A substitutional Cd impurity at the Al site in CuAu-I Ga0.5Al0.5As (an ordered alloy) was studied in DD-RSH-CAM (remark: may be too deep; this method missed its lab check), where its acceptor ionization energy (−1/0) equals 0.27 eV and its (−1/0) charge transition level below the CBM equals 1.76 eV.

A substitutional Cr impurity at the Hf site in baddeleyite-type HfO2 (net spin 2 μB at charge 0 and 3 μB at charge -1) was studied in HISS (remark: this method missed its lab check), where its acceptor ionization energy (−1/0) equals 1.62 eV and its (−1/0) charge transition level below the CBM equals 4.96 eV.

a lone S adatom on free-standing phosphorene-like (puckered) monolayer SnS was studied in HSE06 (remark: an unsure charge correction; such values missed their lab check), where its (0/+2) charge transition level above the VBM equals 0.20 eV, its (0/+2) charge transition level below the CBM equals 2.03 eV and its Fermi-level position of the +2/0 charge-state transition, with the vacuum level as zero equals -5.01 eV.

A substitutional B impurity at the O site in normal spinel MgAl2O4 was studied in G₀W₀@r2SCAN + r2SCAN relaxation energies (remark: a charge may not be stable; an unsure finite-size correction; the host's gap may be too narrow; not converged with the cell's size; not checked against measurements), where its (−3/−2) charge transition level above the VBM equals 7.88 eV.

An interstitial Ti atom in diamond cubic Si (space group Fd-3m) (net spin 2 μB at charge +2 and 3 μB at charge +1) was studied in HISS (remark: this level is far from its measurements; this method missed its lab check), where its (+1/+2) charge transition level above the VBM equals 0.33 eV and its (+1/+2) charge transition level below the CBM equals 1.09 eV. As measured, Si (Fd-3m) has a defect level above the valence band of 0.28 eV (for Ti, double donor, interstitial) and a defect level above the valence band of 0.26 eV (for Ti, double donor (+/++), interstitial).

Within DD-r2SCAN, substitutional P paired with substitutional P in diamond-cubic Ge (space group Fd-3m) (in its lowest form at each charge) (remark: the pair may not be bound) is found to have a (0/+1) charge transition level above the VBM of 0.28 eV, a shift per unit pressure of the (+1/0) defect level measured from the valence band edge, ET − EV of 15 meV/GPa and a linear pressure coefficient of E_CBM − ε(+1/0) of 33 meV/GPa.

Pt_Mo defect in a free-standing 2H-MoSe2 monolayer was studied in dielectric-dependent range-separated hybrid r2SCAN (remark: the defect holds the carrier little better than the perfect sheet does; a charge is only barely stable; such values missed their lab check), where its (−2/−1) charge transition level above the VBM equals 2.42 eV, its (−2/−1) charge transition level below the CBM equals 0.01 eV and its Fermi-level position of the -1/-2 charge-state transition, with the vacuum level as zero equals -3.56 eV.

Within DD-r2SCAN, an interstitial Li atom in quartz (SiO2) (space group P3221) (net spin 0 μB at charge +1 and 1 μB at charge 0) (remark: one charge is never the lowest (negative U)) is found to have a (0/+1) charge transition level above the VBM of 9.26 eV and a donor ionization energy (0/+1) of 1.32 eV.